First-principles data

| Compound | Space group | System | Functional | Remark | Result |
|---|---|---|---|---|---|
| CdTe | Pnma | (001) surface, 7.7 Å film | SevenNet-0+D3(BJ) (machine-learned potential) | doubtful: the cells may differ in a second way, such as a distortion that only some of them made, so their differences needn't come from the stated change | surface formation energy 0.30 J m-2 |
| intermetallic La8PdSn2 | - | (001) surface slab, about 13 Å thick (on the ordered crystal's own axes), with Lu for the outermost La | PBEsol | - | average nearest-neighbour interatomic distance 3.041 Å; thickness t measured between outermost atomic centres 11.47 Å; nearest-neighbor distance between a substituted site and the rest of the film 2.622 Å |
| intermetallic TiPd2In | P63/mmc, hexagonal | (11-20) surface plane, 8.7 Å film | r²SCAN+SOC | doubtful: it includes the strain energy of another functional's geometry | surface formation energy 1.59 J m-2 |
| BeAg2SnSe4 | I-42m | B substituting for Be, 1 in 4 | PET-OMAD-S (machine-learned potential) | - | substitution energy 1.81 eV |
| NbCrP | P-62m | (10-10) surface, 22.1 Å film | PBEsol | - | net magnetization 0.05 μ_B/atom |
| Co2WSi2 | I4/mmm | (100) surface, 7.0 Å film | r²SCAN+rVV10 | - | WF 5.09 eV |
| Mo2Ga2C (molybdenum gallium carbide) | P63/mmc, hexagonal | Li substituting for Ga, 1 in 16 | HSE06 | - | electronic density of states near the Fermi level (within about 0.4 eV) 0.352 states/eV per atom |
| Bi2Sb2Se3Te3 | C2/m, monoclinic | neutral Se self-interstitial, 30-atom cell, from the pure elements | rVV10 | - | E_f 1.35 eV |
| intermetallic TaNbRu4Co2 | Pmm2, orthorhombic | neutral Co on the Ta site, 32-atom cell, from the pure elements | PET-OMat-S (machine-learned potential) | - | E_f 2.02 eV |
| SnGe3PbC5 | R3m, rhombohedral | - | rVV10 | - | electronic density of states near the Fermi level (within about 0.4 eV) 0.245 states/eV per atom |
| intermetallic BaPtZn | P-6m2, hexagonal | - | PBEsol | - | Debye temperature Θ_D from the average sound velocity 173.5 K |
| Cu2ZnO3 | Pmmn | (100) surface, 3.9 Å film | PBEsol | - | IP 5.61 eV |
| MgCdHg2Te4 (magnesium cadmium mercury telluride) | R3m, rhombohedral | (11-20) surface plane, 6.9 Å film | HSE12 | - | calculated minimum direct band gap 2.146 eV |
| Nb3WSi2C6 | P3m1, trigonal | Sn substituting for Si (site 1 of 2), 1 in 6 | r²SCAN+SOC | - | substitution energy 1.25 eV |
| intermetallic Zr6Ru5Pd | Immm, orthorhombic | (001) surface plane, 13.8 Å film | PET-MAD-S 1.6 (machine-learned potential) | - | surface formation energy 2.22 J m-2 |
| Hf3TiS2Se6 | P3m1, trigonal | neutral S self-interstitial, 48-atom cell, from the pure elements | r²SCAN+D3(BJ) | - | E_f 2.74 eV |
| intermetallic PtZn5Co3 | Imm2, orthorhombic | - | PBEsol | - | mean Co–neighbor distance (12 nearest neighbors) 2.591 Å |
| CrRh5 | P-62m | (10-10) surface, 8.0 Å film | r²SCAN | - | electronic density of states near the Fermi level (within about 0.2 eV) 1.500 states/eV per atom |
| BaLaSb (barium lanthanum antimonide) | I4/mmm, tetragonal | - | r²SCAN+SOC | - | V/N 38.7 A^3/atom |
| intermetallic WAl | - | (001) surface slab, about 12 Å thick ({100} on the underlying cubic axes), with Pt for the outermost Al | optB88-vdW | - | WF 5.33 eV |
| intermetallic Pt2CuAl | P4/mmm, tetragonal | Fe substituting for Al, 1 in 8 | PBEsol | - | electronic density of states near the Fermi level (within about 0.4 eV) 0.313 states/eV per atom; near-E_F spin polarization -26.21 %; total spin moment per cell 4.243 μ_B; highest spin moment of any atom 3.291 μ_B |
| Co3AlSi5 | C2/c | (100) surface, 11.4 Å film | HSEsol | - | calculated VBM–CBM gap 0.00 eV |
| W2MoVSe8 (tungsten molybdenum vanadium selenide) | Pmm2, orthorhombic | Sb substituting for W (site 2 of 2), 1 in 4 | vdW-DF2 | - | electronic density of states near the Fermi level (within about 0.4 eV) 0.558 states/eV per atom |
| intermetallic PdCu2Sn4 | R-3m, rhombohedral | (10-11) surface plane, 11.0 Å film | r²SCAN | - | average nearest-neighbour interatomic distance 2.656 Å; slab thickness between the outermost nuclei 9.547 Å; smallest interatomic separation 2.588 Å |